r²SCAN run on orthorhombic Mo1 P2 (Cmc2₁), substitutional vanadium impurity at the Mo site, substitution level 1/12 finished: lattice parameter along the a axis = 3.162 Å, lattice parameter b = 11.18 Å, cell length c = 4.989 Å, mean dopant-site bond length (CN = 7) = 2.456 Å, relative change in volume per atom = -0.446 %
r²SCAN run on trigonal ordered W₀.₅Mo₀.₅Al₅ (P312), substitutional Zn impurity at the Al site (site 1 of 5), substitution level 1/30 finished: lattice parameter along the a axis = 4.869 Å, cell length c = 8.814 Å, mean dopant-site bond length (CN = 12) = 2.770 Å, relative change in volume per atom = -0.061 %
r²SCAN run on rhombohedral S7 Se1 Sn3 Ti1 (R3m) finished: lattice parameter along the a axis = 7.453 Å, cell length c = 17.47 Å
r²SCAN run on trigonal Ag5 Ge2 O6 (P3̄1m) finished: lattice parameter along the a axis = 5.332 Å, cell length c = 6.578 Å